DFT results

Within DFT (r2SCAN), Y4BSe3 (space group Cmmm) is found to have a bulk modulus of 80 GPa.
Ti2Cu3 (space group I4/mmm, No. 139) was studied in DFT (r2SCAN), where its bulk modulus equals 147 GPa.
γ-Mg2GeO4 was studied in DFT (r2SCAN), where its bulk modulus equals 177 GPa. As measured, Mg2GeO4 (Fd-3m) has a bulk modulus of 179 GPa (spinel, single crystal, 298 K, adiabatic).
C9H12BIO5 (space group P-1, No. 2) was studied in r2SCAN+rVV10, where its bulk modulus equals 15 GPa.